Simulation summary

Compound  Symmetry  System  Theory  Remark  Result
reaction Mo(C6H6)2* → Mo(cyclo[CCHCHCHCHCH])(C6H6)* + H* on Mo(110) precovered with 4.6 H per nm²  -  slab area 1.75 × 10⁻¹⁴ cm² per cell  harmonic transition-state theory on optB88-vdW//rev-vdW-DF2  the same calculation in rev-vdW-DF2 missed its lab check on clean surfaces' barriers; any barrier to entering the layer is left out; may be too fast, as any rise to the separated fragments isn't counted  log10 of the reaction probability per collision from the gas (300 °C, if the layer doesn't block it) 0.0
cyclo[CH(CH3)CH2CH2CH2CH2]* → cyclo[C(CH3)CH2CH2CH2CH2]* + H* on Al/Sc-terminated Al3Sc(111)  -  -  harmonic transition-state theory on optB88-vdW//rev-vdW-DF2  the same calculation in rev-vdW-DF2 missed its lab check on barriers  log10 of the forward rate constant in s⁻¹ (200 °C) 0.9; log10 of the forward rate constant in s⁻¹ (300 °C) 2.8; log10 of the forward rate constant in s⁻¹ (400 °C) 4.1; log10 of the backward rate constant in s⁻¹ (300 °C, per site at unit coverages) 6.6; log10 of the reaction probability per collision from the gas (300 °C) -8.1
B at the Ir/β-Si3N4 coincidence phase boundary, (111) plane of Ir against (0001) plane of β-Si3N4  -  substitution at the most compressed Ir site, coverage one solute per 1.60 nm², 25 and 3 surface cells matched, relative rotation 30°, Si3N4 strained 3.2% and 3.2%  r²SCAN  not checked against measurements; an idealized interface, with no sites tried inside the Si3N4  segregation energy from an interstitial site in bulk Ir (negative if bound) -0.75 eV
amorphous InGaZnO4  -  Ga atom (neighbours O at 1.82, 1.84, 1.88, 2.01 and 2.28 Å; nearest metal Zn at 2.87 Å), defect-free, quenched sample 2  HSE06 ΔSCF on r2SCAN geometries  not checked against measurements; a learned potential made the glass  core-level Ga 2p binding-energy shift (relative to its element's mean in the defect-free film) 0.08 eV
WP2  Cmc21, #36  -  RPBE//rev-vdW-DF2  not checked against measurements  harmonic enthalpy of formation at 298 K (from solid W and black phosphorus) -0.370 eV/atom
clean Si(001)-2×1  -  band of the bend of CH bonded to three Si (2 modes per cell) at the reacting site after the step PH3(g) → PH2* + H* (at the two atoms of one dimer (bare Si and bare C)), 2.4 nm² cell  r2SCAN+rVV10  the product may have lower forms  harmonic wavenumber of the band's lowest mode 956 cm-1; harmonic wavenumber of the band's highest mode 971 cm-1
NH2/H-terminated AlN(10-10) (one NH2 on each surface Al, one H on each surface N)  -  band of the antisymmetric N-C stretch of CH3 bonded to N (mixed with the skeletal bend at Hf bonded to five N; 2 modes per cell) at the reacting site after the step N-H* + Hf(NMe2)4 → N-Hf(NMe2)3* + HNMe2, computational cell 0.9 nm² in area  rev-vdW-DF2  not checked against measurements; the product may have lower forms  infrared intensity (per cell, field normal to the surface) 17 km/mol
elementary step CH3CO* + O* → CH2CO* + OH* on Ir(111)  -  -  harmonic transition-state theory on r2SCAN+rVV10//rev-vdW-DF2  the same calculation in rev-vdW-DF2 missed its lab check on barriers; the barrier may be too low, as DFT didn't follow the whole path  log10 of the forward rate constant in s⁻¹ (200 °C, per site at unit coverages) -0.8; log10 of the forward rate constant in s⁻¹ (300 °C, per site at unit coverages) 1.4; log10 of the forward rate constant in s⁻¹ (400 °C, per site at unit coverages) 2.9; log10 of the backward rate constant in s⁻¹ (300 °C, per site at unit coverages) 5.7
layered hexagonal (held flat) GaN with B on 16.7% of the cation sites  -  clamped to the wurtzite phase's (0001) plane at -2% biaxial strain, one quasi-random Ga40B8N48 cell  r2SCAN+rVV10  not checked against measurements  lattice constant a 3.009 Å; lattice constant c 5.716 Å
gaseous 4-MeC6H4NH2  -  name: 4-methylaniline  ωB97X-D3(BJ)  -  Hirshfeld charge on the NH2 group 0.04 e; least positive Hirshfeld charge on one C atom that bears no H -0.03 e; most positive Hirshfeld charge on one C atom that bears no H 0.03 e; least positive Hirshfeld charge on one CH group -0.03 e; most positive Hirshfeld charge on one CH group 0.00 e; Hirshfeld charge on the CH3 group 0.03 e
O-vacancy defect near the Hf0.5Zr0.5O2(100) (orthorhombic)/SiO2 (amorphous) interface  -  1.8 Å into the amorphous SiO2 from interface 1, total charge 0, reaction: Si-Si + H2 → Si-H + H-Si  HSE06 + transition-state theory with a kT/h prefactor  one path at one site in one model; may include a change elsewhere in the stack; not checked against measurements  log10 of the zero-point-corrected forward rate per second (at 125 °C) -17.1; log10 of the zero-point-corrected forward rate per second (at 400 °C) -4.6
clean TiN (100) facet  -  reaction [C4H10O3P]* + Ru(PhEt)(Et-chd) → [C4H10O3P]Ru(PhEt)* + Et-chd (Ru(PhEt)(Et-chd) = (1-ethyl-1,4-cyclohexadiene)(ethylbenzene)ruthenium) at a full inhibitor layer of butylphosphonic acid (bound by BuPO3H2 → PC4H10O3* + ½ H2; 5.6 per nm²), 1.78 nm² supercell, gas pressure 10 Pa  transition-state theory on optB88-vdW//r2SCAN+rVV10  not checked against measurements; from a constrained structure, not a true saddle; its electronic state is in doubt; the final products' energy is unknown; with estimated vibrations  log10 of the net rate per site in s⁻¹, ignoring competing reactions (150 °C) -100.1; log10 of the net rate per site in s⁻¹, ignoring competing reactions (250 °C) -81.3; log10 of the net rate per site in s⁻¹, ignoring competing reactions (350 °C) -68.4